Computed values

Formula; Symmetry; Case; Method; Remark; Result
CaPS3; No. 14; Sb_S (site 2 of 3), on 1 of 24 sublattice sites; r2SCAN; doubtful: differences from other cells or methods may come from unequal k-meshes, smearings or other settings; largest single-site spin moment (m_max) 0.282 μ_B
Sr2Bi2O2Te3; No. 12; -; evGW@r2SCAN; -; "calculated widest gap in the density of states around EF 1.717 eV; calculated HOMO-LUMO gap 1.717 eV"
potassium dichloroiodate; No. 194; (11-20)-oriented surface, film thickness 7.5 Å; LDA; -; CBM depth below vacuum 3.8 eV
CdInGaSe2Te2; No. 5; -; r2SCAN; -; volume 31 Å³/atom